First-principles data

Task: estimate the HSE06 on r2SCAN geometries result for a Ga atom (bonded to 4 O; 3.73 Å from the defect) at an O vacancy holding one H (charge -1; as H on metal; the missing O was bonded to 2 In and 2 Zn; nearest metals In at 1.5 Å, In at 2.1 Å, Zn at 2.5 Å, Zn at 2.6 Å and Ga at 3.9 Å) in InGaZnO4 (amorphous, low density, 5.24 g/cm³) (remark: such values missed their lab check; a learned potential made the glass; metals trap two of the electrons, and in HSE06 such forms are almost never as stable as charge +1).
Answer: ⁷¹Ga quadrupole coupling constant (C_Q) 14.7 MHz